First-principles data

| formula | symmetry | system | functional | result | experiment |
|---|---|---|---|---|---|
| (0001) Y2O3 surface | R-3c | 10.1 Å film | HSE06@PBE | electron affinity 0.99 eV | Y2O3 (Ia-3): electron affinity 1.84 eV |
| (11-20) Al2O3 surface | R-3 | 7.3 Å film | HSE06@PBE | electron affinity 3.35 eV | Al2O3 (phase not stated): electron affinity 1.92 eV |
| griceite (LiF) | - | (001) surface, 16.0 Å film | GGA-PBEsol | electron affinity 0.72 eV | LiF (Fm-3m): electron affinity 1 eV (nanostructure, 15 nm nanocrystalline film on Si(001), not epitaxial, (e) |
| (010) RbAgHfTe3 surface | P21/m | 4.2 Å film | GGA-PBE | calculated direct band gap 1.476 eV | - |
| (10-10) Sc2GaN3 surface | P-3m1 | 5.5 Å film | PET-OMat-S (machine-learned potential) | surface energy σ 1.77 J/m^2 | - |
| (010) ordered Sn0.25Si0.75 surface | Fmm2 | 14.5 Å film, hydrogen-capped | optB88-vdW | γ (relative to bulk and molecular H2) 0.313 J/m^2 | - |
| Sn2GeSi | R3m | (11-20) surface, 6.4 Å film, hydrogen-capped | r2SCAN meta-GGA | calculated band-gap energy 1.35 eV | - |
| YIn3N4 | Cmmm | - | GGA-PBE | crystal density 7.536 g cm⁻³; average nearest-neighbor distance 2.350 Å; lattice parameter along the a axis 6.705 Å; unit-cell edge length b 9.457 Å; lattice constant c 3.401 Å; In–neighbour distance averaged over the 6 closest atoms 2.374 Å | - |
| (110) CsCl-type CsI surface | Pm-3m | 19.1 Å film | PBE0@PBE | E_vac − E_VBM 6.03 eV | CsI (Pm-3m): ionisation energy 6.45 eV (photoelectric threshold) |
| (001) Hf3CN2 surface | I4/mmm | 20.7 Å film | GGA-PBE | average nearest-neighbor distance 2.251 Å; vertical distance between the film's topmost and bottommost nuclei 18.43 Å; separation of the closest pair of atoms 2.157 Å | - |
| (100) K2MgCl4 surface | I4/mmm | 12.3 Å film | GGA-PBEsol | electron affinity 1.80 eV | - |
| MoRh | R-3m | neutral Rh vacancy, under -1% of biaxial strain in the (0001) plane ({111} on the underlying cubic axes), 32-atom cell | r2SCAN meta-GGA | density of states N(E) averaged over approximately E_F ± 0.4 eV 0.952 states/eV per atom | - |
| (11-20) ordered Cd0.5Zn0.5Te surface | P3m1 | 4.5 Å film | PBE+D4 | E_vac − E_VBM 5.60 eV | - |
| Li2CuMo2O8 | P-1 | - | r2SCAN meta-GGA | net magnetic moment μ 0.08 μ_B/atom | - |
| (100) AgCu2Sn surface | Pmn21 | 8.9 Å film | revPBE | density of states N(E) averaged over approximately E_F ± 0.2 eV 0.289 states/eV per atom | - |
| BAs | P63/mmc | 2D form, 3 layers | r2SCAN+rVV10 | E_vac − E_VBM 5.15 eV | - |